{"compound": "decomposition of surface-bound CH3CH2C to surface-bound CH3CHC and hydrogen adatom on Co(0001)", "method": "optB88-vdW//rev-vdW-DF2", "remark": "not checked against measurements", "surface reaction energy ΔE, each adsorbate in its own cell [eV]": 0.12}
{"compound": "rhombohedral boron carbide", "method": "r²SCAN+rVV10//rev-vdW-DF2", "remark": "not checked against measurements", "ΔHf [eV atom⁻¹]": -0.1, "experimental value": "formation enthalpy -71 kJ/mol (298 K)"}